Calculated properties

## O-enriched TiN(001)/monoclinic HfO₂(010)/TiN(001) heterostructure (O excess of 3.7 nm⁻²), C on N's site (in the electrode's outer plane; nearest its centre are C at 0.0 Å, Ti at 2.1 Å and Ti at 2.1 Å) in a stack
PBEsol on r2SCAN geometries results
remark: atoms' shifts narrowly missed their lab check; one small model of the interface
initial-state Ti 2p binding-energy shift caused by the defect (mean over 2 atoms 2.1 Å from the defect's centre, the 3rd highest in value of 3 sorts there): -0.29 eV
initial-state Ti 2p binding-energy shift caused by the defect (mean over 2 atoms 2.1 Å from the defect's centre, the 2nd highest in value of 3 sorts there): -0.22 eV
initial-state Ti 2p binding-energy shift caused by the defect (one atom 2.1 Å from the defect's centre, the highest in value of 3 sorts there): -0.08 eV
initial-state O 1s binding-energy shift caused by the defect (mean over 2 atoms 2.9 Å from the defect's centre): -0.03 eV
initial-state N 1s binding-energy shift caused by the defect (mean over 3 atoms 2.9 Å from the defect's centre): -0.03 eV
initial-state N 1s binding-energy shift caused by the defect (mean over 4 atoms 3.0 Å from the defect's centre): -0.04 eV